{"formula": "silicon (100)-(2×1) surface with one OH group and one hydrogen atom per dimer and the groups lined up on one side of the row", "case": "band of the twist of CH2 bonded to C and N (mixed with the rock of CH3 bonded to C; the lower in wavenumber of 2 such; one mode per cell) at the reacting site after the step O-H* + Hf(NEtMe)4 → O-Hf(NEtMe)3* + HNEtMe, A_cell = 1.2 nm²", "xc": "DFT (PBEsol)", "remark": "not checked against measurements; the product may have lower forms; rough, from few k-points", "in-plane infrared intensity Ix + Iy per cell [km/mol]": 2.1}